A neutral Ti vacancy in ZrTi2AgN (P4/mmm) (30-atom cell) was studied in r²SCAN, where its DOS near EF (about ±0.4 eV) equals 0.793 states/eV per atom. The Ga_V defect in Cu3Au-type VPt3 (1 in 8) was studied in PBEsol, where its DOS near EF (about ±0.4 eV) equals 0.954 states/eV per atom, its spin polarization near EF equals 59.78 %, its net spin magnetic moment per cell equals 7.964 μB and its maximum atom-resolved spin moment equals 1.391 μB. Within r²SCAN, Pt substituting for Au in Li2AuSn2 (Fddd) (1 in 6) is found to have a DOS near EF (about ±0.4 eV) of 0.268 states/eV per atom. Within r²SCAN, the v_Pd^{0} defect (site 2 of 5) in WMnPd14 (No. 123) (32-atom cell) is found to have a DOS near EF (about ±0.4 eV) of 1.006 states/eV per atom, a spin polarization near EF of -4.60 %, a net spin magnetic moment per cell of 9.459 μB and a maximum atom-resolved spin moment of 4.241 μB. Within HSE06, the Pd_Zn^{0} defect in Pd2AuZn (No. 123) (32-atom cell) is found to have a DOS near EF (about ±0.4 eV) of 0.211 states/eV per atom. Ba2Zn4In3Sn (No. 21) was studied in r²SCAN, where its DOS near EF (about ±0.4 eV) equals 0.386 states/eV per atom. Within r²SCAN, HfFeIr2Co2Ga2 (P-4m2) is found to have a DOS near EF (about ±0.4 eV) of 0.457 states/eV per atom, a spin polarization near EF of 4.42 % and a maximum atom-resolved spin moment of 3.047 μB. Ca3Zn (Pnma) was studied in HSE06, where its DOS near EF (about ±0.4 eV) equals 0.804 states/eV per atom. Within r2SCAN-L, the Zr_Al^{0} defect (next to 5 Al, 8 Cu and 1 Zr) in ZrCu7Al5 (No. 8) (26-atom cell) is found to have a DOS near EF (about ±0.4 eV) of 0.348 states/eV per atom. The Cr_Mn defect in HfMnPd6 (No. 194) (25% Cr) was studied in r²SCAN (remark: doubtful: the run may have ended in a false, metastable or unconverged electronic or spin state), where its DOS near EF (about ±0.4 eV) equals 0.654 states/eV per atom, its spin polarization near EF equals 6.23 %, its net spin magnetic moment per cell equals 12.28 μB and its maximum atom-resolved spin moment equals 4.134 μB. The Va_Ta^{0} defect (site 3 of 3) in Ta3TiV2C6 (No. 156) (48-atom cell) was studied in r2SCAN+rVV10, where its DOS near EF (about ±0.4 eV) equals 0.331 states/eV per atom. Within HSE06, SrFe2NAs (No. 63) is found to have a DOS near EF (about ±0.4 eV) of 0.447 states/eV per atom. Ba3ScSn2O9 (No. 164) was studied in HSE06, where its DOS near EF (about ±0.4 eV) equals 0.527 states/eV per atom. Within HSE06, Mg5La2Y (C2/m) is found to have a DOS near EF (about ±0.4 eV) of 0.662 states/eV per atom. Within r²SCAN, the Au_Ag defect in Sc2AgAl2 (No. 127) (1 in 6) is found to have a DOS near EF (about ±0.4 eV) of 0.644 states/eV per atom. Within r2SCAN+SOC, the As_P defect (next to 1 Si) in ZrSiP2 (No. 1) (1 in 14) is found to have a DOS near EF (about ±0.4 eV) of 0.076 states/eV per atom. Within HSE06+D3(BJ), P substituting for Se (3-fold site) in In3Se4 (R-3m) (1 in 16) is found to have a DOS near EF (about ±0.4 eV) of 0.112 states/eV per atom. Within LDA, the N_i^{0} defect in Hf2TiPt9 (No. 123) (24-atom cell) is found to have a DOS near EF (about ±0.4 eV) of 0.389 states/eV per atom. Within r2SCAN+rVV10, the Al_Ni^{0} defect in Nb2NiAl3 (No. 194) (36-atom cell) (remark: doubtful: the average over energy may be far from the value at the Fermi level itself, and can even change the other way) is found to have a DOS near EF (about ±0.4 eV) of 0.386 states/eV per atom. Within HISS, Pt7Ag5 (Pmm2) is found to have a DOS near EF (about ±0.4 eV) of 0.452 states/eV per atom. Within r²SCAN, Sr4Ni4Sb3AsN2 (P1) is found to have a DOS near EF (about ±0.4 eV) of 0.557 states/eV per atom and an energy of mixing ΔE_mix (reference states: Sr2Ni2As2N and Sr2Ni2Sb2N, both in space group C2/m) of 10.83 meV/atom. The v_Ni^{0} defect in AgCuNiSn (No. 166) (32-atom cell) was studied in HSE06, where its DOS near EF (about ±0.4 eV) equals 0.306 states/eV per atom. Ca2GaBi4 (No. 139) was studied in r2SCAN+SOC (remark: doubtful), where its DOS near EF (about ±0.4 eV) equals 0.402 states/eV per atom. The P_C defect (site 1 of 6) in Hf2Mo2C3Si (No. 156) (5.56% P) was studied in HISS, where its DOS near EF (about ±0.4 eV) equals 0.273 states/eV per atom.